First-principles data

When Mg₂SnBr₆ (C2/m) is calculated with r²SCAN+D3(BJ) (remark: doubtful: it includes the strain energy of another functional's geometry), the ΔE_f is -1.58 eV per atom.
We ran SevenNet-0+D3(BJ) (machine-learned potential) on CSi₂N₄ (P2₁/m) and found that its ΔE_f is -0.54 eV per atom.
When LaPd₃Pt₂ (P6/mmm) is calculated with PET-OMat-S (machine-learned potential), the B_0 is 139 GPa.
We ran LDA on the (112̄0) face of AlB2-type CrB₂ (P6/mmm) (5.9 Å film) and found that its DOS within ~0.2 eV of E_F is 0.424 states/eV per atom, its spin polarization near E_F is -6.81 % and its largest on-site spin moment is 0.700 Bohr magnetons.
We ran PW91 on the (111) face of CaCl₂ (Fm3̄m) (3.8 Å film) and found that its CBM depth below vacuum is 2.50 eV.
When an isolated sheet of Sc₃Sb₃SeS₂Te₆ is calculated with HSE06 (remark: doubtful: it includes the strain energy of another functional's geometry), the mixing enthalpy ΔH_mix with respect to ScSbSeTe₂ and ScSbSTe₂ in the same 2D structure is 1.108 meV per atom.
When the (001) face of B20 MnSi (6.7 Å film) is calculated with BLYP, the DOS within ~0.2 eV of E_F is 0.571 states/eV per atom, the spin polarization near E_F is -42.13 % and the largest on-site spin moment is 2.837 Bohr magnetons.
When Ba₄ZrSnTi₂O₁₂ (Pmm2) is calculated with GGA-PBE (remark: doubtful: it includes the strain energy of another functional's geometry), the excess enthalpy over a mechanical mixture of Amm2 Ba₂SnTiO₆ and Amm2 Ba₂ZrTiO₆ is -12.20 meV per atom.
When an isolated sheet of LiBiCl₄ (C2/m) (1 layer) is calculated with HSE06@PBE, the computed E_g (direct) is 4.135 eV.
We ran GGA-PBE on an isolated sheet of HfPtSe₂Te₂ (remark: doubtful: the cells may differ in a second way, such as a distortion that only some of them made, so their differences needn't come from the stated change) and found that its lattice parameter a is 3.870 angstrom, its b is 6.379 angstrom and its thickness excluding van der Waals radii is 3.554 angstrom.
We ran GGA-PBE on a (0001) film of Ir2Ni (about 13 Å thick ({111} on the underlying cubic axes), with Pd for the outermost Ir) and found that its mean nearest-neighbour distance is 2.591 angstrom, its thickness excluding van der Waals radii is 10.57 angstrom and its distance from a substituted site to the nearest host atom in the film is 2.630 angstrom.
We ran LDA on the (010) face of Hg₂Zn₃SeTe₄ (Imm2) (4.3 Å film) and found that its IP is 5.05 eV.